Simulation summary

## methylated amorphous SiO2 (a model of SiOCH), with 2.8 Si-CH3 and 1.4 OH per nm², carrying the product of O-H* + Ru(C6H6)(chd) → O-Ru(C6H6)(chd·H)*, reaction Ru(C6H6)(chd·H)* + H2 → RuH(C6H6)* + chd·H2, 1.45 nm² periodic slab model
rev-vdW-DF2//r2SCAN+rVV10 results
remark: not checked against measurements; a lower path may exist; an unconfirmed saddle; one patch of a glass that a learned potential made; the saddle may be that of another motion; the slab may have a lower form
E_TS − E_IS, with the adsorbed state as initial state (IS): 1.40 eV
transition-state energy relative to the separated reactants: 1.33 eV

## Si(100)(2×1)-H, one H atop each dimer atom, etch step (*Ge)2(*GeH)SiH + HCl(g) → (*Ge)(*GeH)SiHCl + *GeH (HCl breaking the Si-Ge back bond; Ge in place of three of the site's Si neighbours), in-plane supercell area: 1.18 nm2
HSE06-D3(BJ)//r2SCAN+rVV10 results
remark: r2SCAN+rVV10 missed its lab check on barriers; a lower path may exist; other bonds change too
forward activation barrier starting from the adsorbed reactant: 1.43 eV
transition-state energy relative to the separated reactants: 1.21 eV
overall barrier (largest rise from any state to a later one): 1.43 eV

## Cu (111), bare, reaction MoCp2H2 → MoH(C5H5)2* + H* (MoCp2H2 = bis(cyclopentadienyl)dihydridomolybdenum), 0.88 nm² periodic slab model
r2SCAN+rVV10 results
remark: this method missed its lab check on barriers
E_TS − E_IS, with the adsorbed state as initial state (IS): 0.56 eV
transition-state energy relative to the separated reactants: -0.87 eV

## clean TiN(100), reaction ZnEt2 → C4H9Zn* + H* (by C-H scission, with the H going to the surface's N; ZnEt2 = diethylzinc), 1.16 nm² periodic slab model
r2SCAN+rVV10 results
remark: this method missed its lab check on barriers
E_TS − E_IS, with the adsorbed state as initial state (IS): 1.43 eV
transition-state energy relative to the separated reactants: 0.15 eV

## Si(001)-2×1 with H background coverage around the reaction site and one Ge surface atom at the nearest like site not bonded to that site, reaction SiH2Cl2(g) → SiH2Cl* + Cl* (dissociative adsorption) at the two atoms of one dimer (bare Si and bare Si), 2.36 nm² simulation cell
HSE06-D3(BJ)//r2SCAN+rVV10 results
remark: r2SCAN+rVV10 missed its lab check on barriers
surface reaction barrier from the adsorbed reactant, E_act: 0.01 eV
transition-state energy relative to the separated reactants: -0.52 eV
reverse activation energy: 1.98 eV
overall energy barrier (largest rise from any state to a later one): 0.01 eV

## β-Si3N4(0001) terminated with 6.0 NH2 and 6.0 NH groups per nm², reaction N-H* + AlMe2(OiPr) → N-AlMe2* + iPrOH (first ligand exchange), computational cell spanning 1.50 nm^2
HSE06-D3(BJ)//r2SCAN+rVV10 with a ωB97M-V cluster correction results
remark: r2SCAN+rVV10 missed its lab check on barriers
E(TS) − E(adsorbed reactants): 1.18 eV
transition-state energy relative to the separated reactants: -0.68 eV
transition-state energy relative to the adsorbed products: 0.42 eV
overall E_a (max. rise from any state to a later state, incl. desorption): 1.98 eV

## Mo (110), bare, reaction Mo(CO)6 → Mo(CO)6* (between the inhibitors) at a full inhibitor layer of butylamine (bound by BuNH2 → C4H10N* + ½ H2; 5.9 per nm²), less one molecule per cell,, 1.54 nm² periodic slab model
optB88-vdW//r2SCAN+rVV10 results
remark: not checked against measurements; its electronic state is in doubt; the top may be a constrained point on the way into the layer
E_TS − E_IS, with the adsorbed state as initial state (IS): 1.79 eV

## fluorinated monoclinic HfO2(-111), with 18.3 F per nm², ligand transfer F* + Ga(CH3)3 → CH3* + GaF(CH3)2, which hands CH3 to a top Hf atom (originally bonded to 5 F and 3 O), 1.31 nm² cell
r2SCAN+rVV10 results
remark: this method missed its lab check on barriers; a lower path may exist; the starting site has a lower form; the surface is metastable, as it has a lower form
forward activation barrier starting from the adsorbed reactant: 0.65 eV
transition-state energy relative to the separated reactants: 0.06 eV
E_TS − E_products(ads): 0.06 eV
overall activation barrier including product desorption (maximum energy increase from any state to a subsequent one): 1.58 eV

## amorphous Al2O3 with 7.2 OH per nm², reaction O-H* + Si3H8 → O-SiH2(SiH3)* + SiH4, 1.11 nm² cell
ωB97M-V//r2SCAN+rVV10 results
remark: r2SCAN+rVV10 missed its lab check on barriers; a higher saddle may lie on the way; includes a surface proton's move; one patch of a glass that a learned potential made; other bonds change too; the slab has a lower form
E_TS − E_IS, with the adsorbed state as initial state (IS): 1.14 eV

## amorphous phase of CaMgSi2O6, reaction Ca-O + H2O → Ca-OH + H-O of one molecule with one Ca-O bond, attack at the Ca of one CaO6 unit, on a typical 2.27 Å bond whose leaving O is linked to 1 Si and 2 Ca at 117° and 135° to it
PBE0-D3(BJ) on r2SCAN+rVV10 geometries results
remark: barely checked against measurements; a learned potential made the glass; other bonds change too; probably about 0.2 eV too low, to judge by coupled cluster on molecules; the search is unsure in glasses with a metal; includes the molecule's move from another atom, where it may react more easily; the attacked bond doesn't fully break
ΔE‡ relative to the molecule's lowest minimum beside the bond: 1.94 eV

## H-covered Ge(111), reaction SnCl4(g) + H* → SnCl3* + HCl(g) (exchange with a surface group; the two bonds swap partners) at a surface Ge atom, 1.25 nm² cell
HSE06-D3(BJ)//r2SCAN+rVV10 results
remark: not checked against measurements; a lower path may exist
surface reaction barrier from the adsorbed reactant, E_act: 1.53 eV
transition-state energy relative to the separated reactants: 1.02 eV
barrier for the back reaction of the adsorbed products: 2.08 eV
effective energy barrier including the desorption step (largest climb from any state to any later state): 1.53 eV

## otherwise H-terminated Si(001)-(2×1), reaction Ge2H6(g) → GeH3* + GeH3* (dissociative adsorption; GeH3 goes to the Si atom and GeH3 to the P atom) at the two atoms of one dimer (bare Si and bare P), 2.36 nm² simulation cell
rev-vdW-DF2//r2SCAN+rVV10 results
remark: r2SCAN+rVV10 missed its lab check on barriers
surface reaction barrier from the adsorbed reactant, E_act: 0.54 eV
transition-state energy relative to the separated reactants: 0.13 eV
reverse activation energy: 0.92 eV
overall energy barrier (largest rise from any state to a later one): 0.54 eV